formula & space group & case & functional & result \\
\hline
In4NPAs2 & R3m & +1% uniaxial strain parallel to [1-100] & SevenNet-0 (machine-learned potential) & strain energy 0.422 meV per atom; axial stress under uniaxial loading (tensile positive) 0.537 GPa \\
Ba2In2O5 & Ima2 & (001)-plane biaxial strain: +2%, cell clamped out of plane & r2SCAN+D3(BJ)-ATM & average ε∞ 4.197; n∞ (orientational average) 2.049 \\
Bi2O2Te & I4/mmm & +1% uniaxial strain parallel to [001] & PET-MAD-S 1.6 (machine-learned potential) & strain energy 0.539 meV per atom; axial stress under uniaxial loading (tensile positive) 0.827 GPa \\
Sc2InYN4 & R-3m & - & PET-OMAD-S (machine-learned potential) & incompressibility 177 GPa \\